DFT results

InGaZnO4 (amorphous), Zn atom (bonded to 5 O; 2.51 Å from the defect) at interstitial H (charge +1; as a hydroxyl; nearest metals Ga at 2.4 Å, Zn at 2.5 Å, Zn at 2.7 Å, Zn at 2.8 Å and Ga at 2.9 Å) by LAK on r2SCAN geometries (remark: such values missed their lab check; a learned potential made the glass; includes a lasting rearrangement of the glass) -> C_Q (e²qQ/h) of ⁶⁷Zn 28.1 MHz
Ge in No. 227, Al substituting for Ge at an extrinsic stacking fault (ESF) on (111), charge state 0, carrier included as in heavily doped material, relative to the bulk site by r2SCAN (VASP) (remark: not checked against measurements) -> segregation energy in a cubic-stacked layer 1.2 Å from the fault centre -0.024 eV, site energy at 2.0 Å from the fault center (hexagonal stacking) -0.021 eV, site energy at 4.5 Å from the fault center (hexagonal stacking) -0.015 eV, segregation energy in a cubic-stacked layer 5.3 Å from the fault centre -0.012 eV, segregation energy in a cubic-stacked layer 8.6 Å from the fault centre -0.002 eV
atomic N adsorbed on α-cristobalite SiO2(101) with 2.4 OSiMe3 and 2.4 OH per nm², at an adsorbate coverage of 0.61 per square nanometre by HSE06-D3//r2SCAN+rVV10 (remark: not checked against measurements; one of several forms of this termination; at best metastable, as a reacted form is lower in r2SCAN+rVV10) -> adsorption energy, defined as E(adsorbate/surface) − E(surface) − E(free adsorbate) -0.10 eV, E_ads (vs. ½ N2) 4.80 eV
Cl impurity at the coincidence-matched Rh(111)/bilayer-graphene heterointerface, solute coverage of one atom per 0.81 nm², surface unit cells matched 13:16, relative rotation 13.9°, -1.6% and -1.6% strain on graphene by r2SCAN+rVV10 (remark: the same calculation in r2SCAN missed its lab check; an idealized interface, with no sites tried inside the graphene; the host has moments that may be an artifact) -> Rice-Wang change in work of separation per solute atom, solute on the Rh fracture surface (negative if embrittling) -2.12 eV, change in work of separation per unit area (solute on the Rh fracture surface) -0.42 J m⁻²
H-covered silicon (001) surface with 2×1 periodicity, apart from the reaction site, containing one Ga atom in the nearest like top-layer site not bonded to the reaction site, reaction SiHCl3(g) → SiHCl2* + Cl* (dissociative adsorption) at the two atoms of one dimer (bare Si and bare Si), hydrogen-free gallium atom, 2.36 nm² lateral cell by r2SCAN+rVV10 -> Si-Si bond length of the newly formed bond in the product 2.34 Å, d(Cl-Si) of the new bond, product 2.08 Å
amorphous Si3N4 with 4.3 NH2 and 4.3 NH per nm², tetrakis(dimethylamido)hafnium adsorbed on a full inhibitor layer of HCOOH (bound by HCOOH + NH2* → CHO2* + NH3; 4.3 per nm²), less one molecule per cell,, 1.16 nm² cell by r2SCAN+rVV10 (remark: one patch of a glass that a learned potential made; the slab has a lower form) -> nearest-neighbor distance from the molecule's Hf to inhibitor O 2.38 Å, elevation of the precursor's Hf above the highest non-hydrogen atom of the undisturbed layer 2.0 Å, net molecular charge in the adsorbed state (Bader partitioning) 0.01 e
S substituting for Co at the Σ5 (310)[001] symmetric tilt grain boundary in fluorite CoSi2, one solute atom per 0.89 nm² by r2SCAN (remark: not checked against measurements; a lower, rearranged form isn't counted; the host has moments that may be an artifact; the fracture surfaces are metastable) -> free-surface minus interface segregation energy per solute atom (Rice-Wang, negative = embrittling), with the most stable site on either fracture surface -3.38 eV, solute-induced change in work of separation, with the solute at its most stable site on either fracture surface -0.61 J m⁻², energy to transfer the solute from a substitutional site in bulk CoSi2 to its most stable site on either fracture surface -3.87 eV
aqueous conversion of [Cu(N2H4)(H2O)5]²⁺ (octahedral, doublet, ligand bound by 1 amine N) to [Cu(N2H4)(H2O)4]²⁺ (square pyramidal, doublet, ligand bound by 1 amine N), balanced by liquid water; ligand, in any protonation state: hydrazine by ωB97M-V/SMD//B3LYP-D4 with no outer waters (remark: not checked against measurements) -> standard Gibbs energy change at 25 °C 3.4 kJ mol⁻¹
Si(100)-(2×1) surface with every surface dimer terminated by one H per atom, etch step F2(g) → F (on a further Si and a further Si) + F (on its neighbour Si), with the surface's Si-Si parted (the first reaction of F2 near the Si-Si back bond of (*Ge)(*Si)(*SiH)SiH; Ge in place of one of the site's Si neighbours), in-plane supercell area: 1.18 nm2 by r2SCAN+rVV10 -> ZPE(product) − ZPE(separated reactants) 0.04 eV
interstitial Zn atom in porous organosilicate glass (SiCOH) with two methyls per three Si atoms, Fermi energy at midgap by DD-PBE0 on r2SCAN geometries (remark: not checked against measurements; the glass is a bond-switching model; no lower charge was tried) -> most stable charge state 0.00 e
hydroxylated rutile SnO2(110), with 4.7 terminal OH and 4.7 bridging OH per nm², after adsorbing 4.7 HF per nm², removal of one surface atom as H2O(g), in-plane supercell area: 1.29 nm2 by r2SCAN+rVV10 (remark: not checked against measurements; an upper bound; sensitive to the slab's thickness) -> energy required for removal at the least strongly held site found, any ligands being taken from the surface 0.96 eV
amorphous indium gallium zinc oxide (In:Ga:Zn = 4:1:1 in atomic ratio) with interstitial hydrogen, structure 1, 174 atoms per cell by r2SCAN (remark: a learned potential made the glass; not checked against measurements) -> average site energy over all O sites, referenced to the lowest-energy configuration found, q = +1 1.06 eV, standard deviation of the energy over all O sites, charge +1 0.44 eV
a-InGaZnO (In:Ga:Zn = 2:1:2), In atom (neighbours O at 2.10, 2.10, 2.11, 2.17 and 2.32 Å; nearest metal Zn at 3.08 Å; 5.3 Å from the defect) at an O vacancy (charge +1; the missing O was bonded to 3 In; nearest metals In at 2.1 Å, In at 2.2 Å, In at 2.6 Å, In at 3.3 Å and Zn at 3.5 Å) by LAK on r2SCAN geometries (remark: a learned potential made the glass; this form is never the stable one in HSE06) -> integrated s spin density within the atom's PAW sphere 0.002 electrons, l = 1 projected spin population in the atom's PAW augmentation sphere 0.000 electrons, d spin density integrated over the atom's PAW sphere 0.000 electrons
freestanding HfO2 membrane with (001) faces and 6 cation layers, derived from the polar oIII polymorph (Pca2_1), polar c axis, 1 HF adsorbed on each surface per 26 Å² cell, surfaces labeled by the as-cut polarization by PBEsol on r2SCAN+rVV10 geometries (remark: not checked against measurements) -> energy of the parent bulk crystal relative to the bulk monoclinic (P21/c) phase 60.0 meV per cation
anatase TiO2 with 1 Er for Ti and 1 F for O in 8 formula units, lowest arrangement found, stress-free, space group Cm, the ideal anatase cell's axes a ≤ b by LDA (remark: not checked against measurements) -> unit-cell dimension a 3.745 Å, b 3.784 Å, unit-cell edge length c 9.896 Å, V/f.u. 35.05 Å^3, maximum lattice angle deviation from 90° 0.6 °
the reaction CH2C(O)O* + O* → CHC(O)O* + OH* on Rh(111) by rev-vdW-DF2 (remark: not checked against measurements) -> ΔE_rxn (species adsorbed separately) 0.55 eV
a-InGaZnO (In:Ga:Zn = 1:1:4), O atom (bonded to 2 Ga and 1 Zn at 1.85 to 1.94 Å), undefected host, quenched structure no. 3 by LAK on r2SCAN geometries (remark: such values missed their lab check; a learned potential made the glass) -> NQCC C_Q for ¹⁷O 5.03 MHz
Au in No. 225, freestanding 0.77-nm-diameter nanowire oriented along the [111] direction, periodic cell containing 19 atoms by PBEsol on rescaled r2SCAN geometries (remark: this method missed its lab check on elements' work functions; partly reconstructed from the ideal cut) -> work function 5.14 eV
4H-SiC, O_i–C_i center, 4H polytype, charge +1, spin 1/2, about Cs symmetry, nucleus: O with 1 C at 1.46 Å and 2 Si at 1.67 to 1.74 Å, part of the defect, 2.18 Å from the atom with the most spin by r2SCAN on HSE06 geometries -> ¹⁷O NQCC 7.13 MHz, local spin population from Voronoi analysis 0.004 electrons
atomic F adsorbed on GaN(0001) where three quarters of the top Ga atoms bear OH and one quarter bear H2O, at an adsorbate coverage of 0.95 per square nanometre by HSE06-D3//r2SCAN+rVV10 (remark: not checked against measurements; the slab has an unscreened polarization field; the surface is metastable, as it has a lower form; a bond of the surface opens) -> adsorption energy, defined as E(adsorbate/surface) − E(surface) − E(free adsorbate) -1.50 eV, E_ads (vs. ½ F2) -0.73 eV
pristine ruthenium (0001) substrate, C atom (bonded to 3 H and C) of intact adsorbed MeCHO, surface concentration Γ = 0.99 nm⁻² by RPBE ΔSCF on r2SCAN+rVV10 geometries (remark: at best metastable, as a reacted form is lower) -> C 1s binding energy (referenced to the Fermi level, calibrated to one measured line) 284.56 eV
vacancy-compensated Zn-doped Pca2₁ ZrO2, Zn on 3.12% of cation sites and vacancies on 1.56% of O sites, (001)-oriented film at 0% biaxial strain, single Zr31ZnO63 special quasirandom structure by LDA (remark: not checked against measurements) -> computed bandgap (counting any defect levels) 3.44 eV
an O vacancy near the interface of SiO2 on 4H-SiC(11-20), 2.2 Å into the amorphous SiO2 from interface 2, at a site bonded to 2 Si by r2SCAN (remark: one site in one model; one charge is only metastable; not converged with the cell's size; the same calculation in HSE06 missed its lab check) -> thermodynamic charge-state transition energy (+2/0) measured from the valence band top of 4H-SiC -0.80 eV
C at the Σ5 (210)[001] symmetric tilt grain boundary in fcc Ir, interstitial, 3.03 solute atoms per nm² by r2SCAN + Landauer transport (remark: this method missed its lab check on pure metals' clean boundaries; may not be converged) -> additional specific resistance due to the solute 0.038 fΩ m², resistance-area product 0.494 fΩ m², electron reflection coefficient R (mean) 50.3 %, Landauer conductance per unit area 1.018 ×10¹⁵ S/m²
MoO2Cl2 adsorbate on the Ti-terminated face of bare TiN(111), 1.08 intact molecules per nm² by rev-vdW-DF2 (remark: partly dissociated, with a bond stretched by over 18%; at best metastable, as a reacted form is lower in r2SCAN+rVV10) -> length of the shortest adsorbate-to-surface Mo-Ti bond 2.46 Å
F-terminated bixbyite In2O3(111) (3.4 F nm⁻²), reaction In(NMe2)3* → In vacancy + In(NMe2)3(g) at a top In atom (originally bonded to 3 O and 3 F), in-plane supercell area: 1.78 nm2 by HSE06-D3(BJ)//r2SCAN+rVV10 (remark: not checked against measurements; a state may be metastable) -> E_des of the etch product 4.78 eV
Ta-Pt compound TaPt3 in No. 59, r2SCAN cell and atomic positions, with b > c > a by r2SCAN + spin-orbit coupling + Boltzmann transport with a constant relaxation time (remark: the same calculation in r2SCAN missed its lab check on Hall coefficients for a constant mean free path; so anisotropic that a polycrystal's value can lie far from the mean) -> ordinary Hall effect (OHE) coefficient in a weak a-axis magnetic field at 295 K (negative for electrons) 11.4 ×10⁻¹⁰ m³/C, initial slope dρ_H/dB of the ordinary Hall resistivity for B ∥ b at 295 K (negative if electron-like) 3.88 ×10⁻¹⁰ m³/C, low-field ordinary Hall coefficient R_H at 295 K for B ∥ c 3.52 ×10⁻¹⁰ m³/C, ordinary Hall effect (OHE) coefficient averaged over orientations at 295 K (weak field, negative for electrons) 6.26 ×10⁻¹⁰ m³/C
bare β-Ga2O3(010), ligand transfer O* + CCl4 → O-CCl3* + Cl*, which hands Cl to a top Ga atom (originally bonded to 3 O), 1.37 nm² cell by transition-state theory on RPBE//r2SCAN+rVV10 (remark: not checked against measurements; its electronic state is in doubt; the path was followed in a higher electronic state; the surface is metastable, as it has a lower form) -> log10 of the reaction rate per free site (s⁻¹) from the gas at 1 Torr and 150 °C -6.5, log10 of the reaction rate per free site (s⁻¹) from the gas at 1 Torr and 250 °C -4.9, log10 of the reaction rate per free site (s⁻¹) from the gas at 1 Torr and 350 °C -3.8
zinc-blende GaAs in F-43m, vacancy of As, charge 0, spin 1/2, about Cs symmetry, nucleus: As with 4 Ga at 2.44 to 2.48 Å, 2.48 Å from the atom with the most spin, mean of 2 alike by r2SCAN on HSE06 geometries (remark: this charge is never the stable one) -> local spin population from Voronoi analysis 0.059 electrons
TiSi2 in Fddd, interstitial W by PBEsol on r2SCAN geometries (remark: not checked against measurements; it pushes an atom of Ti off its site) -> solution energy of W relative to bulk W 3.35 eV
Ni–Br pair (neutral atoms, isolated), lowest electronic state found, relative to the separated-atom limit by scalar-relativistic Hartree-Fock (remark: not checked against measurements) -> interaction energy ΔE_int at 0.25 Å 10023.9 eV, interaction energy ΔE_int at 0.3 Å 6628.0 eV, interaction energy ΔE_int at 0.35 Å 4386.3 eV, interaction energy ΔE_int at 0.4 Å 2997.7 eV, interaction energy ΔE_int at 0.45 Å 2134.4 eV, interaction energy ΔE_int at 0.5 Å 1569.9 eV
monoclinic ZrO2 in No. 14, Mn_i by r2SCAN (remark: this charge state isn't settled) -> Bader charge of the Mn atom in charge state +1 1.00 e